Task: estimate the r2SCAN+rVV10 result for Sc$_2$Ta$_3$TiFe$_6$ (space group I4mm, tetragonal).
Answer: average volume per atom 14.1 Å³/atom

Q: What does hybrid DFT (HSE06) give for Mg$_5$ZnSe (space group P4/mmm, tetragonal)?
A: The average DOS within approximately ±0.2 eV of the Fermi level is 0.350 states/eV per atom.

Task: estimate the HSE12 result for YSc$_2$InN (space group P4/mmm, tetragonal) (+0.75% uniaxial deformation along [110]).
Answer: lowest zone-center optical phonon frequency (negative if imaginary) 114.8 cm^-1

Task: estimate the DFT (PBEsol) result for CsKMg$_2$As$_2$ (space group P4mm, tetragonal).
Answer: Debye temperature (elastic) 220.6 K

Task: estimate the r2SCAN+SOC result for Zn$_4$SSe$_2$Te (space group R3m, rhombohedral).
Answer: average volume per atom 23.3 Å³/atom

Task: estimate the MS1 result for KScTe$_2$ (space group R$\bar{3}$m, rhombohedral).
Answer: reciprocal of the direction-averaged inverse hole effective mass 0.335 m0

Q: What does HSE12s give for Co$_2$TiSi$_2$ (space group I4/mmm, tetragonal)?
A: The average volume per atom is 12.2 Å³/atom.

Q: What does DFT-LDA give for Ti$_2$Sn$_3$S$_7$Se$_3$ (space group P3m1, trigonal) (remark: doubtful: it includes the strain energy of another functional's geometry)?
A: The formation energy is -0.76 eV atom⁻¹.